When Rh₂AgZn₃ in Cmmm is calculated with PBEsol, the mean density of states in a window of roughly ±0.4 eV centred on EF is 0.236 states/eV per atom.

We ran r²SCAN on ScTe in P6₃/mmc and found that its mean density of states in a window of roughly ±0.4 eV centred on EF is 0.660 states/eV per atom.

When a substitutional Cr impurity at the Fe site (site 4 of 4) in Fe₁₃Ge₃ in Pm3̄m (x_Cr = 7.69%) is calculated with PBEsol (remark: doubtful), the cell parameter a is 5.637 Å, the average distance from the impurity site to the 8 nearest atoms is 2.455 Å and the relative change in mean atomic volume is 0.530 %.

We ran r²SCAN on a substitutional Bi impurity at the Te site (site 3 of 8) in W₂MoVTe₈ in P3m1 (on 1 of 24 sublattice sites) and found that its total spin moment ms of the cell is 4 Bohr magnetons and its maximum atom-resolved spin moment is 1.554 Bohr magnetons.

We ran WC on ZnWO₄ in P2/c and found that its calculated largest energy gap near the Fermi level is 2.871 eV and its calculated occupied-unoccupied gap is 2.871 eV.

When Cu₂CdSnTe₄ in Fmm2 is calculated with HSEsol, the calculated Eg is 0.59 eV.

We ran PET-OMat-S (machine-learned potential) on the (001) facet of aragonite (CaCO₃) (film thickness 7.9 Å) and found that its surface energy γ is 0.58 J/m^2. In experiments on CaCO3 (R-3c), the surface energy is 0.23 J/m² (single crystal, 298 K).

We ran DD-r2SCANH on a substitutional Cu impurity at the Ga site in hexagonal YGaO₃ in P6₃cm (on 1 of 6 sublattice sites) and found that its calculated occupied-unoccupied gap is 3.232 eV.

We ran PBEsol on the (100) facet of Ba₃SiCl₂ in Immm (film thickness 9.4 Å) and found that its CBM depth below vacuum is 1.29 eV.

We ran PBEsol on the (001) facet of Mg₃ZnAl in C2/m (film thickness 8.3 Å) and found that its mean density of states in a window of roughly ±0.2 eV centred on EF is 0.418 states/eV per atom.

When the (110) facet of VNi₂Ga in P4/mmm (film thickness 3.7 Å) is calculated with PBEsol, the workfunction is 4.50 eV.

When a neutral Ti antisite on the Zn site in ZnTiN₂ in I4̄2d (cell size N_atoms = 40) is calculated with r²SCAN, the mean outward relaxation of the nearest neighbours around the defect is -0.092 Å and the maximum displacement of a host atom from its unrelaxed position is 0.095 Å.